We ran r2SCAN on W2Cu5Pt7Au2 (I-42m) and found that its volume is 14.6 Å³/atom.
We ran MS-B86bl on PbHgSSe (P3m1) and found that its volume is 33.2 Å³/atom.